Cu3Au-type TiPt₃, (311) slab, 3.5 Å film
functional: hybrid DFT (HSE06)
density of electronic states g(E) within roughly 0.2 eV on either side of the Fermi level: 0.561 states/eV per atom